| Crystal | Space group | Theory | Result |
|---|---|---|---|
| Ba2Ir4In13 | Cmc21 | DFT (r2SCAN) | states at the Fermi level 0.29 per eV per atom |
| scheelite-type RbOsO4 | - | DFT (r2SCAN) | field gradient Vzz (Rb) 0.026 ×10²¹ V/m²; field gradient's asymmetry (Rb) 0.00; quadrupole coupling size (Rb) 0.085 MHz; highest NQR line (Rb) 0.042 MHz; field gradient Vzz (O) 6.84 ×10²¹ V/m²; field gradient's asymmetry (O) 0.92 |
| POF | Pna21 | r²SCAN+rVV10 shifted to the HSE06 gap | onset of direct absorption at 1 per μm 4.78 eV; calculated onset above band gap 0.01 eV; onset of direct absorption at 10 per μm 5.31 eV; direct absorption at 589 nm 0.00 per μm; efficiency of an ideal solar cell 0.5 μm thick by direct absorption 0.0 % |
| Li3TbY2S6 | C2/m | DFT (r2SCAN) | formation energy -2.1 eV per atom |